{"formula": "missing O atom with S added, near the boundary of amorphous HfO2 on amorphous In2O3", "case": "in the amorphous In2O3, 0.6 Å away from interface 1", "xc": "hybrid DFT (HSE06)", "remark": "one site in one model; a metastable level; the glass itself may hold the carrier; includes a wider rearrangement of the stack; its depth differs with its charge; this method missed its lab check", "(+1/0) charge transition level above the a-In2O3 VBM [eV]": 1.12}